DFT results

| Formula | Space group | Case | Method | Remark | Result |
|---|---|---|---|---|---|
| Sr2Zr3O8 | C2/m | Sc substituting for Zr (site 2 of 2), 1 in 6 | PBEsol | doubtful: the moment doesn't fit the electron count, so bands are partly filled on this k-mesh | total spin moment per cell 0.874 μ_B; largest atomic spin magnetic moment 0.117 μ_B |
| Bi2Al4O9 | Pbam | Ge substituting for Bi, 1 in 4 | PBEsol+U | - | total spin moment per cell 1 μ_B; largest atomic spin magnetic moment 0.334 μ_B |
| RbAgH2Br4 | I222 | S substituting for Br, 1 in 16 | r2SCAN | - | total spin moment per cell 1 μ_B |
| 15R-silicon carbide | R3m | substitutional Mo impurity at the Si site (site 5 of 5), 5% Mo | r2SCAN | - | total spin moment per cell 2 μ_B |
| Cd<sub>2</sub>HgS<sub>2</sub>Se | Imm2 | substitutional P impurity at the Se site, 1 in 5 | LDA | doubtful: the moment doesn't fit the electron count, so bands are partly filled on this k-mesh | total spin moment per cell 0.745 μ_B; largest atomic spin magnetic moment 0.184 μ_B |
| Sr<sub>3</sub>GeO<sub>5</sub> | I4/mcm | substitutional Ga impurity at the Ge site, 1 in 4 | r2SCAN | - | total spin moment per cell 1 μ_B; largest atomic spin magnetic moment 0.231 μ_B |
| Ba3Sb2O | Pbam | Si substituting for Sb (site 1 of 2), 1 in 16 | LDA | doubtful | total spin moment per cell 0.419 μ_B; largest atomic spin magnetic moment 0.157 μ_B |
| ramsdellite titanium dioxide | Pnma | substitutional P impurity at the O site (site 1 of 2), 1 in 16 | LDA | doubtful: the moment doesn't fit the electron count, so bands are partly filled on this k-mesh | total spin moment per cell 0.875 μ_B; largest atomic spin magnetic moment 0.637 μ_B |